compound; space group; case; theory; remark; result
gaseous RhOI; -; name: iodooxorhodium; G0W0@ωB97X-D3(BJ)//ωB97X-D3(BJ); not checked against measurements; "binding energy of occupied level 1 counted down from the HOMO, degenerate levels counted once 9.3 eV; binding energy of occupied level 2 counted down from the HOMO, degenerate levels counted once 9.6 eV; binding energy of occupied level 3 counted down from the HOMO, degenerate levels counted once 9.9 eV; binding energy of occupied level 4 counted down from the HOMO, degenerate levels counted once 10.2 eV; binding energy of occupied level 5 counted down from the HOMO, degenerate levels counted once 10.6 eV; binding energy of occupied level 6 counted down from the HOMO, degenerate levels counted once 11.0 eV"
4H-carborundum; -; tin replacing carbon (Sn_C), 4H structure, h site of the C sublattice, charge-neutral defect; HSE06 (partly with r2SCAN force constants) + T-matrix; "not checked against measurements; from a small supercell, whose images affect the defect strongly"; frequency of the lowest phonon-scattering resonance, sharp or broad, determined from scattering phase shifts 4.0 THz
cobalt disilicide (CoSi2); Fm-3m; decohesion at a (111) layer of zirconium atoms substituting for cobalt, fluorite-type structure, 2.05 Zr per nm² (1 per 4 primitive surface cells), charge-neutral cell, cleaved between atomic planes 1.53 Å apart, Si-terminated on both sides, Zr on the relaxed surface after cleavage; r2SCAN; -; E_vac − EF (of the face with Zr) 4.52 eV
amorphous In-Ga-O with In:Ga = 1:5; -; "Ga atom (bonded to 4 O; to 5 O without the defect; 1.87 Å from the defect) at an O vacancy (charge +2; the missing O was bonded to 3 Ga; nearest metals Ga at 1.9 Å, Ga at 2.2 Å, Ga at 2.8 Å, Ga at 3.0 Å and Ga at 3.3 Å)"; r2SCAN; "such values missed their lab check; a learned potential made the glass; includes a lasting rearrangement of the glass"; "quadrupole interaction constant C_Q of the ⁷¹Ga nucleus -26.6 MHz; quadrupole asymmetry parameter η 0.58"
amorphous indium gallium zinc oxide with an atomic ratio of In:Ga:Zn = 1:4:1; -; "Ga atom (bonded to 4 O and 1 H; to 4 O without the defect; 1.81 Å from the defect) at interstitial H (charge -1; as H on metal; nearest metals Ga at 1.6 Å, Ga at 1.8 Å, Zn at 2.8 Å, Ga at 3.1 Å and In at 3.2 Å)"; r2SCAN; "such values missed their lab check; a learned potential made the glass; usually not the lowest form at this charge"; "quadrupole interaction constant C_Q of the ⁷¹Ga nucleus 12.7 MHz; quadrupole asymmetry parameter η 0.44"
α-cristobalite SiO2(101) with 4.9 single silanols per nm²; -; "band of the bend of OH bonded to Si (the lower in wavenumber of 2 such; one mode per cell) at the reacting site after the step O-Ru(C5H5)* + H2O + H2O → O-Ru(OH)* + CpH + H2O (earlier: RuCp2 binds at O-H and loses Cp as CpH), 1.6 nm² cell"; r2SCAN+rVV10; "such values missed their lab check in r2SCAN+rVV10; the product may have lower forms"; vibrational frequency in the harmonic approximation 969 cm⁻¹
amorphous InGaZnO4 with a low mass density of 4.75 g cm⁻³; -; "O atom (neighbours Ga at 1.87 Å (which has 4 O), In at 2.11 Å (4 O), In at 2.12 Å (5 O); 3.29 Å from the defect) at an O vacancy (charge 0; the missing O was bonded to 3 In and 1 Ga; nearest metals In at 1.6 Å, In at 2.2 Å, In at 2.5 Å, Ga at 2.6 Å and Zn at 3.4 Å)"; LAK with a full core hole on r2SCAN geometries; "such values missed their lab check; a learned potential made the glass"; "O K-edge absorption onset shift relative to the same atom without the defect -0.52 eV; O K-edge XANES centroid shift (same atom, with defect minus without) 0.39 eV"
amorphous In-Zn-O with In:Zn = 5:1; -; "O atom (bonded to 4 In; 3.52 Å from the defect) at interstitial H (charge -1; as H on metal; nearest metals Zn at 1.7 Å, In at 2.2 Å, In at 2.4 Å, Zn at 3.1 Å and In at 3.1 Å)"; LAK on r2SCAN geometries; "such values missed their lab check; a learned potential made the glass; usually not the lowest form at this charge; includes a lasting rearrangement of the glass"; NQCC C_Q for ¹⁷O -2.16 MHz
Y2O3(111) (bixbyite, fluorinated, bridging F at 3.1 nm⁻²); -; "C atom (in C5H7O2; bonded to O and 2 C; one of 2 alike) of reacted acetylacetone (enol) (split into C5H7O2 (on Y) and H (on O)), coverage = 0.52/nm2"; HSE06 ΔSCF on r2SCAN+rVV10 geometries; "not checked against measurements; other products may be lower; less sure, as electrons probably drifted into a level that the hole pulls down"; C 1s XPS chemical shift vs. C bonded to O and 2 C in gaseous acetylacetone, C–O 1.25 Å, C–C 1.43–1.50 Å -0.96 eV
amorphous In-Zn oxide (In:Zn = 1:1); -; "O atom (bonded to 2 In and 2 Zn; 2.92 Å from the defect) at an O vacancy (charge +2; the missing O was bonded to 2 In and 2 Zn; nearest metals In at 2.2 Å, Zn at 2.3 Å, Zn at 2.5 Å, In at 2.7 Å and Zn at 2.9 Å)"; LAK on r2SCAN geometries; "such values missed their lab check; a learned potential made the glass; includes a lasting rearrangement of the glass"; NQCC C_Q for ¹⁷O -1.80 MHz
added Ru atom in a-MgAl2O4; -; q = +2, midgap Fermi level, mean over the most stable site in each supercell; DD-PBE0 on r2SCAN geometries; "not checked against measurements; a learned potential made the glass"; incorporation energy relative to an isolated Ru atom -2.40 eV
rhombohedral lanthanum aluminum oxide; R-3c; scandium replacing aluminum (Sc_Al), overall spin moment 1 μB when the defect charge is +1, 0 μB when it is 0; HSE06; "from an extrapolated curve; such values missed their lab check"; "relaxation energy in charge state +1, from the equilibrium geometry of charge state 0 0.79 eV; Huang–Rhys factor for lattice relaxation after the charge-state change 0 → +1, evaluated in charge state +1 21"
SiO2 on InGaZnO4 (both amorphous); -; "O vacancy with added F (charge +1; 6.4 Å into the amorphous InGaZnO4 from the interface; nearest its centre are F at 0.0 Å, Ga at 1.9 Å and In at 2.2 Å) in a stack"; PBEsol on HSE06 geometries; "atoms' shifts narrowly missed their lab check; one small model of the interface"; "initial-state O 1s XPS shift produced by the defect at a single atomic site 3.4 Å from its center 0.23 eV; initial-state Zn 2p XPS shift produced by the defect at a single atomic site 3.5 Å from its center 0.27 eV; initial-state O 1s XPS shift produced by the defect at a single atomic site 3.6 Å from its center 0.24 eV"
diamond cubic elemental silicon; Fd-3m; antimony-silicon pair (Sb_Si–Si_i), N↑ − N↓ equivalent to 0 μB at q = +1 and 1 μB at q = 0, higher-lying local minimum at q = +1; HSE06; "it has rearranged away from the named sites; such energies were too low in their lab check"; "vertical emission energy for recombination of a conduction band electron with the defect in charge state +1 0.91 eV; E_opt (vertical), electron photoionization to the conduction band from charge 0 0.99 eV; vertical transition energy for radiative hole capture, initial charge state 0 0.15 eV; E_opt (vertical), hole photoionization to the valence band from charge +1 0.22 eV"
bare Pd(111); -; "surface Pd atom (bonded to 9 Pd, and to I of the adsorbate; level with the adsorbate-free surface's top heavy atom; one of 6 alike) beside reacted SiH2I2 (split into SiH (on Pd), H (on Pd) and 2 × I (on Pd)), coverage 0.95 per nm²"; r2SCAN ΔSCF on r2SCAN+rVV10 geometries; "its lab check passed, but had no case like this; other products may be lower"; "Pd 3d5/2 binding energy (referenced to the Fermi level, calibrated to one measured line) 335.11 eV; Pd 3d5/2 BE shift from the substrate signal 0.02 eV; initial-state contribution to the substrate-referenced palladium 3d5/2 binding-energy shift -0.17 eV; Pd 3d5/2 final-state shift vs. the substrate line 0.19 eV"
diamond-cubic germanium; -; carbon-nitrogen pair (C_Ge–N_Ge), energetically preferred configuration in each charge state; r2SCAN; -; "lowest principal value of the force dipole tensor at defect charge q = 0 (positive when it dilates the crystal) -24.0 eV; second-largest principal component of the elastic dipole tensor for charge state 0 (positive if the defect expands the lattice) -24.0 eV; P1 in the 0 charge state (elastic dipole principal values ordered P1 ≥ P2 ≥ P3, positive for dilatation of the crystal) 0.0 eV"
indium(III) phosphide (InP); F-43m; periodically ordered alloy containing 1 Mn_In per 8 In lattice sites, electrically neutral F-43m cell of In7MnP8, tensile test along [111], fully relaxed apart from the imposed strain; r2SCAN; -; "volumetric strain at a tensile strain of 1% 0.5 %; volumetric strain at a tensile strain of 2.5% 1.2 %; volumetric strain at a tensile strain of 5% 2.4 %; volumetric strain at a tensile strain of 7.5% 3.7 %; volumetric strain at a tensile strain of 10% 5.2 %; volumetric strain at a tensile strain of 12.5% 7.0 %"
CO/Ir(100); -; 1.19 nm² surface supercell; rev-vdW-DF2; -; "WF at 8.4 per nm² 6.59 eV; Bader net charge per adsorbed species (mean) at 8.4/nm² -0.14 e; WF at 10.1 per nm² 6.74 eV; Bader net charge per adsorbed species (mean) at 10.1/nm² -0.15 e; WF at 11.8 per nm² 6.76 eV; Bader net charge per adsorbed species (mean) at 11.8/nm² -0.14 e"
an O vacancy with added H near the interface of amorphous Al2O3 on SnO(001); -; 2.7 Å into the SnO from interface 1; r2SCAN+rVV10; "one site in one model; includes a wider rearrangement of the stack; an unsure charge correction; the passivant doesn't stay bonded at the defect; not checked against measurements"; energy required to remove the H atom to a free neutral atom at fixed defect charge +1 2.44 eV
excess oxygen atom in a-VN; -; begun with parallel moments, in one cell, at the highest saddle of the easiest endless path, with nearby atoms V 1.85, V 1.94, V 1.98, V 2.13, V 2.17 Å away, without zero-point energy; RPBE on rescaled PBEsol geometries; "not checked against measurements; a most stable site has a host atom moved to another place, and a lower one may have been missed; for H in metallic glasses such barriers are mostly above the measured ones; a learned potential made the glass"; activation energy for diffusion 3.09 eV
HfO2 on Al2O3 (both amorphous); -; "Al atom (bonded to 4 O at 1.70 to 1.84 Å; 2.6 Å from the defect's centre; 4.4 Å into the amorphous Al2O3 from the interface) at an O vacancy (charge +2; 5.1 Å into the amorphous Al2O3 from the interface) in a stack"; r2SCAN ΔSCF on HSE06 geometries; "atoms' shifts narrowly missed their lab check; one small model of the interface; includes a wider rearrangement of the stack; the frozen core made Al's shifts 12% off in test molecules"; change in the same atom's Al 2p binding energy on introducing the defect 1.54 eV
amorphous In-Ga-O with In:Ga = 1:1; -; "O atom (bonded to 2 In and 2 Ga; to 2 In and 1 Ga without the defect; 3.86 Å from the defect) at an O vacancy holding two H (charge +2; as one H on metal and a hydroxyl; the missing O was bonded to 3 Ga; nearest metals Ga at 1.9 Å, Ga at 2.0 Å, Ga at 2.4 Å, In at 3.3 Å and Ga at 3.3 Å)"; LAK on r2SCAN geometries; "such values missed their lab check; a learned potential made the glass"; NQCC C_Q for ¹⁷O 3.07 MHz
amorphous indium gallium zinc oxide with an atomic ratio of In:Ga:Zn = 4:1:1; -; "O atom (bonded to 3 In; 2.76 Å from the defect) at an O vacancy (charge +2; the missing O was bonded to 4 In; nearest metals In at 2.2 Å, In at 2.4 Å, In at 2.5 Å, In at 2.7 Å and In at 3.6 Å)"; r2SCAN; "not checked against measurements; a learned potential made the glass; without the cell's charged background, about 0.2 eV higher per unit of positive charge; with the core hole its sign may differ"; "initial-state O 1s core-level shift (CLS) from the mean O binding energy in the defect-free film 0.00 eV; initial-state chemical shift of the O 1s XPS binding energy from the same atom's defect-free value 0.41 eV"
heavily silicon-doped BP (F-43m, 1.3×10²¹ dopant atoms/cm³ on 3.12% of the boron sites); -; periodic dopants in charge state q = 0, undoped lattice parameters from r2SCAN, w/o SOC; LAK on r2SCAN geometries; not checked against measurements; "band velocity at the Fermi surface normalized to the undoped band's (corrected for the dopant array's band folding) 0.98; spectral weight retained by the unfolded band at EF 96 %; contribution of silicon orbitals to the band on the Fermi surface (FS) 3.8 %; fraction of the band on the replaced host atom prior to doping, at the Fermi surface 1.2 %"